Compound & Symmetry & Method & Result \\
\hline
LaPtAs & I41md & MACE-MPA-0 (machine-learned potential) & frequency of the lowest Γ-point optical mode (negative values denote imaginary frequencies) 14.89 cm⁻¹ \\
triclinic Pt2Ti2S6TeSe & P1 & r2SCAN+D3(BJ) & heat of formation -0.95 eV/atom \\